{"compound": "Pd2NbGa", "space_group": "P4/mmm", "method": "DFT (r2SCAN)", "states at the Fermi level per eV per atom of its element (Pd 4d)": 0.32, "states at the Fermi level per eV per atom of its element (Nb 4d)": 1.18, "states at the Fermi level per eV per atom of its element (Ga 4s)": 0.071, "states at the Fermi level per eV per atom of its element (Ga 4p)": 0.31}